First-principles data

compound  system  method  remark  result
the aqueous cleavage of the Si-F bond of SiH3-F by water (helped by HF)  3 further explicit waters, etchant at 1 mol/L, associative path  ωB97M-V/SMD//B3LYP-D4  this method missed its lab check; the change with temperature is unreliable  Gibbs energy barrier at 80 °C (largest rise from the reactants or any minimum reached first) 72.8 kJ/mol; log10 of the Eyring rate per bond in s⁻¹ (80 °C, 1 mol/L of etchant) 2.1
aqueous cleavage of the Si-O bond of Si(OH)2-O in the ring Si(OH)2O(SiH2O)4 (a cluster model of SiO2) by H3PO4  extra explicit waters: 3, etchant: 1 M, mechanism: associative  ωB97M-V/SMD//B3LYP-D4  this method missed its lab check; the change with temperature is unreliable  Gibbs energy barrier at 80 °C (largest rise from the reactants or any minimum reached first) 77.4 kJ/mol; log10 of the Eyring rate per bond in s⁻¹ (80 °C, 1 mol/L of etchant) 1.4; Gibbs energy barrier at 160 °C (largest rise from the reactants or any minimum reached first) 96.1 kJ/mol; log10 of the Eyring rate per bond in s⁻¹ (160 °C, 1 mol/L of etchant) 1.4
aqueous reaction Si(OH)3-N(SiH3)2 + H2PO4⁻ (Si–N scission, SiN_x cluster model)  extra explicit waters: 3, etchant: 1 M, mechanism: associative  ωB97M-V/SMD//B3LYP-D4  this method missed its lab check; the change with temperature is unreliable; ωB97M-V's Si-N barriers are far below those from measured etch rates  Gibbs energy barrier at 80 °C (largest rise from the reactants or any minimum reached first) 79.2 kJ/mol; log10 of the Eyring rate per bond in s⁻¹ (80 °C, 1 mol/L of etchant) 1.2; Gibbs energy barrier at 160 °C (largest rise from the reactants or any minimum reached first) 96.5 kJ/mol; log10 of the Eyring rate per bond in s⁻¹ (160 °C, 1 mol/L of etchant) 1.3
the aqueous cleavage of the Ge-Ge bond of Ge(GeH3)(OH)2-GeH3 (a cluster model of germanium) by H2F3⁻  3 further explicit waters, etchant at 1 mol/L, associative path  ωB97M-V/SMD//B3LYP-D4  this method missed its lab check; the change with temperature is unreliable; ωB97M-V's barriers for Ge and SiGe are far above those from measured etch rates  Gibbs energy barrier at 80 °C (largest rise from the reactants or any minimum reached first) 129.8 kJ/mol; log10 of the Eyring rate per bond in s⁻¹ (80 °C, 1 mol/L of etchant) -6.3
Si–Si bond cleavage in the silicon cluster model Si(SiH3)F2-SiH3 by OH⁻ in the presence of N(CH3)4⁺ in aqueous solution  associative reaction path, 1 M etchant as a preformed complex, 3 added explicit waters  ωB97M-V/SMD//B3LYP-D4  this method missed its lab check; the change with temperature is unreliable  Gibbs energy barrier at 80 °C (largest rise from the reactants or any minimum reached first) 40.4 kJ/mol; log10 of the Eyring rate per bond in s⁻¹ (80 °C, 1 mol/L of preassociated etchant) 6.9
Si cluster model Si(SiH3)3-H undergoing Si-H oxidation by HOCl in water  extra explicit H2O: 3, etchant: 1 mol/L, mechanism: one-step oxidation  ωB97M-V/SMD//B3LYP-D4  this method missed its lab check; the change with temperature is unreliable; B3LYP-D4 and ωB97M-V disagree, so the saddle may be misplaced  Gibbs energy barrier at 80 °C (largest rise from the reactants or any minimum reached first) 156.2 kJ/mol; log10 of the Eyring rate per bond in s⁻¹ (80 °C, 1 mol/L of etchant) -10.2
breaking of the Hf-O bond by H3PO4(aq) in hafnium silicate modeled as the cluster HfF3-OSi(OH)3  3 added explicit waters, c(etchant) = 1 mol/L, via initial addition of the new group to the metal  ωB97M-V/SMD//B3LYP-D4  this method missed its lab check; the change with temperature is unreliable; rough, as its top isn't a saddle; the metal has fewer neighbors than in many solids, so may react far more easily than its film; the metal may hold too few waters; ωB97M-V's barriers on metals are below measured ones; forms with a further bridge, which can be much lower, were left out  Gibbs energy barrier at 80 °C (largest rise from the reactants or any minimum reached first) 65.3 kJ/mol; log10 of the Eyring rate per bond in s⁻¹ (80 °C, 1 mol/L of etchant) 3.2; Gibbs energy barrier at 160 °C (largest rise from the reactants or any minimum reached first) 66.4 kJ/mol; log10 of the Eyring rate per bond in s⁻¹ (160 °C, 1 mol/L of etchant) 5.0
Si-C cleavage by F⁻(aq) in Si(OH)3-CH(SiH3)2 (cluster model for SiC or SiCO)  extra explicit waters: 3, etchant: 1 M, mechanism: associative  ωB97M-V/SMD//B3LYP-D4  this method missed its lab check; the change with temperature is unreliable  Gibbs energy barrier at 80 °C (largest rise from the reactants or any minimum reached first) 118.3 kJ/mol; log10 of the Eyring rate per bond in s⁻¹ (80 °C, 1 mol/L of etchant) -4.6